r2SCAN+rVV10 gives AuBr (001) (P4_2/ncm) covered by TaC (100) (Fm-3m) a shortest interatomic distance across the interface of 3.09 Å and a dipole potential step across the interface of -0.27 eV.
r2SCAN+rVV10 predicts that AlP (110) (F-43m) covered by TiTe2 (0001) (P-3m1) has a shortest interatomic distance across the interface of 3.41 Å and a dipole potential step across the interface of -0.05 eV.
r2SCAN+rVV10 predicts that R-3c Zr3O(10-11) on I-42d CaGeN2(001) has a shortest interatomic distance across the interface of 1.99 Å and a dipole potential step across the interface of 0.77 eV.
r2SCAN+rVV10 predicts that Bi2Se3O10 (110) (C2/c) covered by Ga (001) (Cmce) has a shortest interatomic distance across the interface of 1.95 Å and a dipole potential step across the interface of -0.17 eV.
r2SCAN+rVV10 predicts that GaN (110) (F-43m) covered by PtCoO2 (01-12) (R-3m) has a shortest interatomic distance across the interface of 1.91 Å and a dipole potential step across the interface of 0.32 eV.
r2SCAN+rVV10 gives LaP (100) (Fm-3m) covered by Ta (110) (Im-3m) a shortest interatomic distance across the interface of 2.49 Å and a dipole potential step across the interface of 1.60 eV.
r2SCAN+rVV10 gives P2/c MgWO4(010) on P3121 BeF2(10-10) a shortest interatomic distance across the interface of 1.65 Å and a dipole potential step across the interface of -2.69 eV.
r2SCAN+rVV10 gives C (110) (Fd-3m) covered by YNiBi (110) (F-43m) a shortest interatomic distance across the interface of 2.06 Å.
r2SCAN+rVV10 predicts that ZnWO4 (010) (P2/c) covered by W5Si3 (100) (I4/mcm) has a shortest interatomic distance across the interface of 2.01 Å and a dipole potential step across the interface of 0.18 eV.
r2SCAN+rVV10 predicts that LaSF (001) (P4/nmm) covered by TaSi2 (0001) (P6_422) has a shortest interatomic distance across the interface of 2.51 Å and a dipole potential step across the interface of -0.39 eV.
r2SCAN+rVV10 gives Y2GeO5 (10-1) (C2/c) covered by Er (10-11) (P6_3/mmc) a shortest interatomic distance across the interface of 2.17 Å and a dipole potential step across the interface of 0.16 eV.
r2SCAN+rVV10 predicts that P4mm PbTiO3(210) on Fd-3m ZnGa2O4(100) has a shortest interatomic distance across the interface of 1.96 Å.
r2SCAN+rVV10 gives MnPS3 (001) (C2/m) covered by Cu3Au (111) (Pm-3m) a shortest interatomic distance across the interface of 2.45 Å and a dipole potential step across the interface of 0.29 eV.
r2SCAN+rVV10 gives Y3Al5O12 (110) (Ia-3d) covered by LaYO3 (100) (Pnma) a shortest interatomic distance across the interface of 1.75 Å.
r2SCAN+rVV10 predicts that Fm-3m LaSb(100) on P63mc ZnO(10-10) has a shortest interatomic distance across the interface of 2.36 Å and a dipole potential step across the interface of -0.77 eV.
r2SCAN+rVV10 predicts that AlAs (110) (F-43m) covered by ScGe (010) (Cmcm) has a shortest interatomic distance across the interface of 2.66 Å and a dipole potential step across the interface of -1.85 eV.
r2SCAN+rVV10 gives Sr3V2O8 (0001) (R-3m) covered by Ni3Ge (111) (Pm-3m) a shortest interatomic distance across the interface of 1.91 Å and a dipole potential step across the interface of 2.68 eV.
r2SCAN+rVV10 predicts that BaCu2O2 (101) (I4_1/amd) covered by NbB2 (10-11) (P6/mmm) has a shortest interatomic distance across the interface of 1.85 Å and a dipole potential step across the interface of 3.08 eV.
r2SCAN+rVV10 gives ZnSe (110) (F-43m) covered by AcH2 (110) (Fm-3m) a shortest interatomic distance across the interface of 1.72 Å and a dipole potential step across the interface of -1.77 eV.
r2SCAN+rVV10 predicts that Pm-3m Ti3AlN(100) on Cmcm BaZnOS(010) has a shortest interatomic distance across the interface of 2.45 Å and a dipole potential step across the interface of 0.94 eV.
r2SCAN+rVV10 predicts that RbErS2 (10-14) (R-3m) covered by FeCo (110) (Pm-3m) has a shortest interatomic distance across the interface of 2.39 Å and a dipole potential step across the interface of 2.34 eV.
r2SCAN+rVV10 gives BaMoO4 (101) (I4_1/a) covered by NbN (10-11) (P-6m2) a shortest interatomic distance across the interface of 1.90 Å and a dipole potential step across the interface of 2.40 eV.
r2SCAN+rVV10 predicts that Pm-3m LaPb3(111) on P21/c Ag2SiS3(10-1) has a shortest interatomic distance across the interface of 2.82 Å and a dipole potential step across the interface of -0.59 eV.
r2SCAN+rVV10 gives ScN (100) (Fm-3m) covered by SmRh (100) (Pm-3m) a shortest interatomic distance across the interface of 2.17 Å and a dipole potential step across the interface of 0.68 eV.